At the DFT (r2SCAN) level, Sc5MgCu6 [Immm] shows a cell volume per atom of 17 Å^3/atom. At the DFT (r2SCAN) level, tetragonal MgFeRu4Ga2 [#123] shows a cell volume per atom of 14 Å^3/atom. According to r²SCAN+U, monoclinic CrSnF4 [#15] has a cell volume per atom of 15 Å^3/atom. According to DFT (r2SCAN), cubic BaTiF6 [#225] has a cell volume per atom of 22 Å^3/atom. At the DFT (r2SCAN) level, Ce4Ga2O4S5 [P1] shows a cell volume per atom of 19 Å^3/atom. According to r²SCAN+rVV10, rhombohedral Rb4Pu3ZrSe8 [#166] has a cell volume per atom of 31 Å^3/atom. According to DFT (r2SCAN), orthorhombic YCuGa [#62] has a cell volume per atom of 19 Å^3/atom. At the DFT (r2SCAN) level, Co3Pt12Zn [P4/mmm] shows a cell volume per atom of 15 Å^3/atom. At the DFT (r2SCAN) level, tetragonal Hf5Co4Zn [#123] shows a cell volume per atom of 16 Å^3/atom. At the DFT (r2SCAN) level, La2Pt4AlSi3 [P-4m2] shows a cell volume per atom of 19 Å^3/atom. At the DFT (r2SCAN) level, rhombohedral GaCr3TiSe8 [#160] shows a cell volume per atom of 22 Å^3/atom. At the DFT (r2SCAN) level, hexagonal NbPtGa [#194] shows a cell volume per atom of 16 Å^3/atom.